Simulation summary

r2SCAN+rVV10 gives the reaction Ru(acac)2(CO)2 → Ru(acac)2(CO)* + CO (Ru(acac)2(CO)2 = bis(acetylacetonato)dicarbonylruthenium) on OH-terminated amorphous TiO2 (4.1 OH nm⁻²) (1.46 nm² surface unit cell) (remark: this method missed its lab check on barriers; one patch of a glass that a learned potential made) a saddle-point energy relative to the isolated reactants of 0.25 eV and a largest E_a from a path minimum of 1.83 eV.

HSE06-D3(BJ)//r2SCAN+rVV10 predicts that the reaction O-H* + MoO2(acac)2 → O-MoO2(acac)* + Hacac (MoO2(acac)2 = bis(acetylacetonato)dioxomolybdenum) at a full inhibitor layer of bis(dimethylamino)dimethylsilane (bound by SiMe2(NMe2)2 + H* → SiC4H12N* + C2H7N; 1.8 per nm²) on amorphous Al2O3 with 7.2 OH per nm² (1.11 nm² cell) (remark: not checked against measurements; a higher saddle may lie on the way; an unconfirmed saddle; one patch of a glass that a learned potential made; the slab has a lower form) has a saddle-point energy relative to the isolated reactants of -0.02 eV.

optB88-vdW//r2SCAN+rVV10 gives the reaction [C5H9O2]* + Mo(CO)6 → [C5H9O2]Mo(CO)5* + CO at a full inhibitor layer of pivalic acid (bound by tBuCOOH → C5H9O2* + ½ H2; 3.9 per nm²), less one molecule per cell, on clean TiN(100) surface (1.78 nm² surface unit cell) (remark: not checked against measurements; from a constrained structure, not a true saddle) a saddle-point energy relative to the isolated reactants of 4.25 eV.

r2SCAN+rVV10 predicts that the reaction Ge-H* + RuO4 → Ge-(RuO4·H)* on Si0.5Ge0.5(100) terminated with OH on the Si atom and H on the Ge atom of every dimer, on alternate sides of the row (1.22 nm² surface unit cell) (remark: this method missed its lab check on barriers; its electronic state is in doubt; one random arrangement of the alloy) has a saddle-point energy relative to the isolated reactants of -0.66 eV.

ωB97M-V//r2SCAN+rVV10 gives the reaction N-H* + Hf(NMe2)4 → N-Hf(NMe2)3* + HNMe2 (Hf(NMe2)4 = tetrakis(dimethylamido)hafnium) at a full inhibitor layer of (3-aminopropyl)triethoxysilane (bound by APTES → SiC9H22NO3* + H*; 1.7 per nm²), less one molecule per cell, on a-Si3N4 surface bearing 4.3 NH2 groups and 4.3 NH groups per nm² (1.16 nm² surface unit cell) (remark: not checked against measurements; its edge-sharing tetrahedra may be unusually reactive; one patch of a glass that a learned potential made; the slab has a lower form) a saddle-point energy relative to the isolated reactants of -0.87 eV, an activation barrier from the adsorbed state of 0.44 eV, a ΔE_TS, inhibited minus uninhibited surface, each at its best site of 0.12 eV, a ΔE_rxn (separated reactants → adsorbed products) of -1.11 eV and a net reaction energy with reactants and products at infinite separation of -1.29 eV.

r2SCAN+rVV10 predicts that the reaction MoOF3* + H2 → MoHF3(OH)* on AlN(0001) with every outermost Al atom capped by NH2 or NH3 in a 3:1 ratio, after MoOF4 reacts at N-H* to give N-MoOF3* and HF (1.00 nm² surface unit cell) (remark: not checked against measurements; the polar slab has an unscreened field; the precursor's own reaction is doubtful; the reference surface relaxed to a lower form) has a saddle-point energy relative to the isolated reactants of 1.70 eV and a ΔE_rxn (separated reactants → adsorbed products) of 0.78 eV.

optB88-vdW//r2SCAN+rVV10 predicts that the reaction HfCp(NMe2)3 → Hf(C5H5)(NMe2)2* + NMe2* (HfCp(NMe2)3 = (cyclopentadienyl)tris(dimethylamido)hafnium) at a full inhibitor layer of benzenethiol (bound by PhSH → C6H5S* + ½ H2; 1.9 per nm²) on pristine Ru(0001) (1.57 nm² surface unit cell) (remark: not checked against measurements; the inhibitors move aside, over an unknown barrier) has a saddle-point energy relative to the isolated reactants of 1.18 eV, an activation barrier from the adsorbed state of 2.21 eV, a ΔE_TS, inhibited minus uninhibited surface, each at its best site of 2.89 eV and a ΔE_rxn (separated reactants → adsorbed products) of 0.06 eV.

rev-vdW-DF2//r2SCAN+rVV10 gives the reaction Ru(tmm)(CO)3 → Ru(tmm)(CO)2* + CO* (Ru(tmm)(CO)3 = tricarbonyl(trimethylenemethane)ruthenium) at a full inhibitor layer of butanethiol (bound by BuSH → C4H9S* + ½ H2; 6.1 per nm²) on pristine W(110) (1.48 nm² surface unit cell) (remark: not checked against measurements; the inhibitors move aside, over an unknown barrier; the top may be a constrained point on the way into the layer) a saddle-point energy relative to the isolated reactants of 5.97 eV and a ΔE_TS, inhibited minus uninhibited surface, each at its best site of 10.89 eV.

optB88-vdW//r2SCAN+rVV10 predicts that the reaction [C6H5N]H* + MoO2Cl2 → [C6H5N]MoOCl2(OH)* at a full inhibitor layer of aniline (bound by aniline + OH* → C6H6N* + H2O; 3.6 per nm²) on (0001) surface of wurtzite CoO bearing 5.7 bridging OH groups per square nanometre, representing cobalt native oxide (1.40 nm² surface unit cell) (remark: not checked against measurements; an unconfirmed saddle; its electronic state is in doubt; this method nearly closes the oxide's gap) has a saddle-point energy relative to the isolated reactants of 0.32 eV and an activation barrier from the adsorbed state of 2.42 eV.

r2SCAN+rVV10 predicts that the reaction [C2H5S2]* + HfCl4 → Cl* + [C2H5S2]HfCl3 at a full inhibitor layer of 1,2-ethanedithiol (bound by ethanedithiol + OH* → C2H5S2* + H2O; 3.3 per nm²) on OH-terminated amorphous HfO2 (6.7 OH nm⁻²) (1.19 nm² surface unit cell) (remark: not checked against measurements; an unconfirmed saddle; one patch of a glass that a learned potential made) has a saddle-point energy relative to the isolated reactants of -0.60 eV and an activation barrier from the adsorbed state of 0.54 eV.

HSE06-D3(BJ)//r2SCAN+rVV10 gives the reaction O-H* + MoCl5 → O-MoCl4* + HCl on Si(100)-(2×1) with one Si–OH and one Si–H per dimer and all Si–OH sites along the same edge of the row (1.18 nm² surface unit cell) (remark: r2SCAN+rVV10 missed its lab check on barriers; other bonds change too) a saddle-point energy relative to the isolated reactants of -1.05 eV.

r2SCAN+rVV10 predicts that the reaction O-H* + MoO2Cl2 → O-MoO2Cl* + HCl at a full inhibitor layer of ethanol (bound by EtOH + OH* → C2H5O* + H2O; 3.4 per nm²) on amorphous MoO3 with 4.1 OH per nm² (a model of molybdenum's native oxide) (1.46 nm² cell) (remark: not checked against measurements; from a constrained structure, not a true saddle; one patch of a glass that a learned potential made) has a saddle-point energy relative to the isolated reactants of 0.14 eV, an activation barrier from the adsorbed state of 0.99 eV and a ΔE_TS, inhibited minus uninhibited surface, each at its best site of 0.11 eV.

ωB97M-V//r2SCAN+rVV10 gives the reaction Ru(tmm)(CO)3 → Ru(tmm)(CO)2* + CO (Ru(tmm)(CO)3 = tricarbonyl(trimethylenemethane)ruthenium) at a full inhibitor layer of phenylphosphonic acid (bound by PhPO3H2 + OH* → PC6H6O3* + H2O; 3.4 per nm²), less one molecule per cell, on OH-terminated amorphous SiO2 (4.1 OH nm⁻²) (1.45 nm² surface unit cell) (remark: not checked against measurements; a higher saddle may lie on the way; from a constrained structure, not a true saddle; one patch of a glass that a learned potential made; the constraint may raise the top; the slab has a lower form) a saddle-point energy relative to the isolated reactants of 2.00 eV, an activation barrier from the adsorbed state of 2.88 eV and a ΔE_TS, inhibited minus uninhibited surface, each at its best site of 1.16 eV.

rev-vdW-DF2//r2SCAN+rVV10 predicts that the reaction [C6H12BO2]* + MoO2Cl2 → Cl* + [C6H12BO2]MoO2Cl* at a full inhibitor layer of pinacolborane (bound by HBpin → BC6H12O2* + ½ H2; 2.6 per nm²) on pristine Mo(110) (1.54 nm² surface unit cell) (remark: not checked against measurements; the top may be a constrained point on the way into the layer) has a saddle-point energy relative to the isolated reactants of 0.46 eV.

optB88-vdW//r2SCAN+rVV10 gives the reaction Si2Cl6 → Si2Cl5* + Cl* at a full inhibitor layer of aniline (bound by aniline → C6H6N* + ½ H2; 5.4 per nm²), less one molecule per cell, on pristine Cu(111) (1.48 nm² surface unit cell) (remark: not checked against measurements; an unconfirmed saddle; the inhibitors move aside, over an unknown barrier) a saddle-point energy relative to the isolated reactants of 1.82 eV, an activation barrier from the adsorbed state of 2.34 eV and a ΔE_TS, inhibited minus uninhibited surface, each at its best site of 1.69 eV.

r2SCAN+rVV10 gives the reaction Ru(dmbd)(CO)3 → RuC9H10O3* (in which its C bonds to the surface's N; Ru(dmbd)(CO)3 = tricarbonyl(2,3-dimethylbutadiene)ruthenium) on bare cubic TaN(100), distorted (1.54 nm² cell) (remark: this method missed its lab check on barriers; a structure isn't fully relaxed; the ideal slab's distortion is peculiar to this cell) a saddle-point energy relative to the isolated reactants of -1.93 eV.

optB88-vdW//r2SCAN+rVV10 predicts that the reaction Ru(tmm)(CO)3 → RuC7H6O3* (in which the surface's O-H bond parts; Ru(tmm)(CO)3 = tricarbonyl(trimethylenemethane)ruthenium) at a full inhibitor layer of butanethiol (bound by BuSH + OH* → C4H9S* + H2O; 5.8 per nm²) on (0001) facet of hexagonal La2O3 bearing 10.0 hydroxyl (OH) groups per square nanometer (1.20 nm² surface unit cell) (remark: not checked against measurements; from a constrained structure, not a true saddle; the slab has a lower form; the surface has many forms, and lower ones may exist) has a saddle-point energy relative to the isolated reactants of 5.52 eV, an activation barrier from the adsorbed state of 5.99 eV and a ΔE_TS, inhibited minus uninhibited surface, each at its best site of 5.74 eV.

HSE06-D3(BJ)//r2SCAN+rVV10 predicts that the reaction Ru(EtCp)2 → Ru(EtCp)* + EtCp* (Ru(EtCp)2 = bis(ethylcyclopentadienyl)ruthenium) at a full inhibitor layer of butanethiol (bound by BuSH + OH* → C4H9S* + H2O; 5.5 per nm²) on hydroxylated wurtzite ZnO(0001), with 5.6 bridging OH per nm² (1.44 nm² cell) (remark: not checked against measurements; from a constrained structure, not a true saddle; the polar slab has an unscreened field) has a saddle-point energy relative to the isolated reactants of 9.73 eV, an activation barrier from the adsorbed state of 10.22 eV and a ΔE_TS, inhibited minus uninhibited surface, each at its best site of 9.20 eV.

rev-vdW-DF2//r2SCAN+rVV10 predicts that the reaction [C4H9S]* + Hf(NMe2)4 → NMe2* + [C4H9S]Hf(NMe2)3 (Hf(NMe2)4 = tetrakis(dimethylamido)hafnium) at a full inhibitor layer of butanethiol (bound by BuSH + OH* → C4H9S* + H2O; 3.8 per nm²), less one molecule per cell, on disordered RuO2 layer on Ru(0001), with 3.8 OH per nm² (a model of ruthenium's native oxide) (1.57 nm² surface unit cell) (remark: not checked against measurements; from a constrained structure, not a true saddle; its electronic state is in doubt; one patch of a glass that a learned potential made; the reference layer relaxed to a lower form; the true top may be higher) has a saddle-point energy relative to the isolated reactants of -0.69 eV.

rev-vdW-DF2//r2SCAN+rVV10 predicts that the reaction O-H* + MoCl5 → O-MoCl4* + HCl on GaN(0001), with OH on three in four of the top Ga atoms and H2O on the rest (1.05 nm² cell) (remark: r2SCAN+rVV10 missed its lab check on barriers; a higher saddle may lie on the way; other bonds change too; the polar slab has an unscreened field; the slab has a lower form) has a saddle-point energy relative to the isolated reactants of -0.52 eV.

HSE06-D3(BJ)//r2SCAN+rVV10 gives the reaction [C2H3O2]* + MoCl5 → Cl* + [C2H3O2]MoCl4 at a full inhibitor layer of acetic acid (bound by AcOH + OH* → C2H3O2* + H2O; 3.4 per nm²), less one molecule per cell, on OH-terminated a-WO3 (4.1 OH/nm²) as a model for tungsten native oxide (1.46 nm² surface unit cell) (remark: not checked against measurements; from a constrained structure, not a true saddle; one patch of a glass that a learned potential made) a saddle-point energy relative to the isolated reactants of 0.24 eV and an activation barrier from the adsorbed state of 1.45 eV.

optB88-vdW//r2SCAN+rVV10 gives the reaction MoCl5 → MoCl4* + Cl* at a full inhibitor layer of butylphosphonic acid (bound by BuPO3H2 → PC4H10O3* + ½ H2; 4.8 per nm²), less one molecule per cell, on pristine Pt(111) (1.67 nm² surface unit cell) (remark: not checked against measurements; the reference layer relaxed to a lower form) a saddle-point energy relative to the isolated reactants of -1.10 eV, an activation barrier from the adsorbed state of 0.59 eV, a ΔE_TS, inhibited minus uninhibited surface, each at its best site of 1.24 eV and a ΔE_rxn (separated reactants → adsorbed products) of -1.77 eV.